Calculated properties

PBE+D3(BJ) predicts that AlIn2Ga2Sb5 (P1) (remark: doubtful: it includes the strain energy of another functional's geometry) has a mixing energy relative to In$_{3}$Ga$_{2}$Sb$_{5}$ and Al$_{3}$Ga$_{2}$Sb$_{5}$ in the C2 structure of 1.188 meV atom⁻¹.